Calculated properties

With r2SCAN meta-GGA, we obtain for the titanium vanadium palladium nitride Ti2VPdN (#123) a σ_abs/V for a small spherical nanoparticle in water at λ = 400–700 nm of 13 μm²/μm³ and a σ_abs/V for a small spherical nanoparticle in water at λ = 700–1350 nm of 3.9 μm²/μm³.

Calculations on bismuth tantalate (#15) with r2SCAN meta-GGA yield a Bi 6s orbital occupancy per atom of 1.8, a band center ε_6s − E_VBM of occupied Bi states of -8.17 eV, a Bi 6p orbital occupancy per atom of 1.1, a band center ε_6p − E_VBM of occupied Bi states of -4.00 eV, a Ta 5d orbital occupancy per atom of 2.3 and a band center ε_5d − E_VBM of occupied Ta states of -4.03 eV.

Calculations on the cerium platinum germanide CePt2Ge2 (#129) with r2SCAN meta-GGA yield a largest sphere-integrated spin magnetic moment of 0.95 μ_B.

With r2SCAN+rVV10, we obtain for the potassium platinum protactinium telluride KPtPaTe3 (#63) an E_f of -1.00 eV/atom.